Simulation summary

MoSi2-type OsAl2, +1.6% (001) biaxial strain | HSE06+D3(BJ)+SOC (remark: doubtful: the step to a band edge, which was taken from another method's bands, may not hold here) | calculated E_g: 0.98 eV
wurtzite MgTe [P63mc] | GGA-PBEsol | bulk modulus: 36 GPa